First-principles data

Ca4NiO6 (space group R-3c); PET-OMAD-S (machine-learned potential); lowest optical phonon frequency at Γ (imaginary shown as negative): 118.5 1/cm
CsKCdPb (space group Ama2); PBEsol; unit-cell parameter a: 6.719 Å; lattice parameter b: 8.707 Å; cell length c: 11.43 Å; calculated density: 4.883 g/cm3; mean distance to the closest neighbouring atom: 3.339 Å
MnCo2Al2Ga2 (space group P4mm, No. 99); PET-OMat-S (machine-learned potential); cell volume per atom: 13 Å^3/atom
Ag9Cu (space group P4/m, No. 83), +1.5% biaxial strain in the (100) plane; N12; density of states within about 0.2 eV of the Fermi energy: 0.273 states/eV per atom
Ta3W4 (space group I4/mmm, No. 139); PET-OMat-S (machine-learned potential); cell volume per atom: 17 Å^3/atom
NaAu3ZrSe2S2 (space group Cmm2, No. 35); r2SCAN+SOC; cell volume per atom: 25 Å^3/atom
CoAg2Cu2 (space group I4/mmm, No. 139), -1% biaxial strain in the (001) plane; PBEsol; unit-cell parameter a: 2.698 Å; cell length c: 18.23 Å; calculated density: 10.06 g/cm3; mean distance to the closest neighbouring atom: 2.555 Å; minimum distance from Cu to its nearest neighbors: 2.460 Å; maximum first-shell Cu–neighbour separation r_max: 3.107 Å
IrB2 (space group Pmmn); PBEsol (remark: without LO-TO splitting); highest phonon wavenumber at q = 0 (without LO–TO splitting): 745 1/cm